Calculated properties

cubic Co2RhSn intermetallic [F-43m, cubic], double counting: fixed, kelvin: 600 by PBEsol+DMFT at 600 K with a fixed double counting -> smaller of the magnetic-ion shares of the valence and conduction band edge states in DMFT, taken as 0 when no gap exists or a wide band sets it 0.0 %, mean long-time local moment on cobalt in dynamical mean-field theory 1.2 μB
layered Li2MnO3 [C2/m, monoclinic], u: 7.1, double counting: following, kelvin: 600 by PBEsol+DMFT at 600 K with U = 7.1 eV and no U on the anions -> smaller of the magnetic-ion shares of the valence and conduction band edge states in DMFT, taken as 0 when no gap exists or a wide band sets it 54 %
tetragonal lanthanum manganese boride LaMn2B2 [I4/mmm, tetragonal], double counting: fixed, kelvin: 600 by PBEsol+DMFT at 600 K with a fixed double counting -> smaller of the magnetic-ion shares of the valence and conduction band edge states in DMFT, taken as 0 when no gap exists or a wide band sets it 0.0 %
tetragonal calcium manganese oxide CaMnO2 [P4_2/mmc, tetragonal], double counting: following, kelvin: 600 by PBEsol+DMFT at 600 K -> smaller of the magnetic-ion shares of the valence and conduction band edge states in DMFT, taken as 0 when no gap exists or a wide band sets it 0.0 %, mean long-time local moment on manganese in dynamical mean-field theory 4.9 μB
hexagonal Zr2V3Al intermetallic [P6_3/mmc, hexagonal], double counting: fixed, kelvin: 600 by PBEsol+DMFT at 600 K with a fixed double counting -> smaller of the magnetic-ion shares of the valence and conduction band edge states in DMFT, taken as 0 when no gap exists or a wide band sets it 0.0 %
orthorhombic lithium manganese arsenide LiMnAs [Fddd, orthorhombic], double counting: following, kelvin: 600 by PBEsol+DMFT at 600 K -> smaller of the magnetic-ion shares of the valence and conduction band edge states in DMFT, taken as 0 when no gap exists or a wide band sets it 22 %
monoclinic Mn2 O5 S1 [C2/m, monoclinic], double counting: following, kelvin: 600 by PBEsol+DMFT at 600 K -> smaller of the magnetic-ion shares of the valence and conduction band edge states in DMFT, taken as 0 when no gap exists or a wide band sets it 0.0 %
cubic nickel oxide Ni7O8 [Fm-3m, cubic], u: 6.0, double counting: fixed, kelvin: 1200 by PBEsol+DMFT at 1200 K with U = 6 eV and a fixed double counting -> smaller of the magnetic-ion shares of the valence and conduction band edge states in DMFT, taken as 0 when no gap exists or a wide band sets it 5 %
monoclinic Na3 Ni1 O5 Sb1 [C2/m, monoclinic], double counting: following, kelvin: 600 by PBEsol+DMFT at 600 K -> smaller of the magnetic-ion shares of the valence and conduction band edge states in DMFT, taken as 0 when no gap exists or a wide band sets it 0.0 %
cubic iron iridium silicide Fe2IrSi [F-43m, cubic], double counting: fixed, kelvin: 600 by PBEsol+DMFT at 600 K with a fixed double counting -> smaller of the magnetic-ion shares of the valence and conduction band edge states in DMFT, taken as 0 when no gap exists or a wide band sets it 0.0 %
tetragonal manganese thallium arsenide MnTlAs [P4/nmm, tetragonal], double counting: fixed, kelvin: 600 by PBEsol+DMFT at 600 K with a fixed double counting -> smaller of the magnetic-ion shares of the valence and conduction band edge states in DMFT, taken as 0 when no gap exists or a wide band sets it 0.0 %
cubic lutetium manganese carbide Lu5Mn6C9 [I-43m, cubic], double counting: fixed, kelvin: 600 by PBEsol+DMFT at 600 K with a fixed double counting -> smaller of the magnetic-ion shares of the valence and conduction band edge states in DMFT, taken as 0 when no gap exists or a wide band sets it 0.0 %, mean long-time local moment on manganese in dynamical mean-field theory 0.3 μB
Cs2NiO3 [P-1], double counting: following, kelvin: 600 by PBEsol+DMFT at 600 K -> smaller of the magnetic-ion shares of the valence and conduction band edge states in DMFT, taken as 0 when no gap exists or a wide band sets it 0.0 %
tetragonal potassium magnesium iron arsenide KMgFe4As4 [P4/mmm, tetragonal], double counting: fixed, kelvin: 600 by PBEsol+DMFT at 600 K with a fixed double counting -> smaller of the magnetic-ion shares of the valence and conduction band edge states in DMFT, taken as 0 when no gap exists or a wide band sets it 0.0 %
tetragonal manganese molybdate [I4_1/a, tetragonal], double counting: following, kelvin: 600 by PBEsol+DMFT at 600 K -> smaller of the magnetic-ion shares of the valence and conduction band edge states in DMFT, taken as 0 when no gap exists or a wide band sets it 1 %
orthorhombic tricobalt boride [Pnma, orthorhombic], double counting: fixed, kelvin: 600 by PBEsol+DMFT at 600 K with a fixed double counting -> smaller of the magnetic-ion shares of the valence and conduction band edge states in DMFT, taken as 0 when no gap exists or a wide band sets it 0.0 %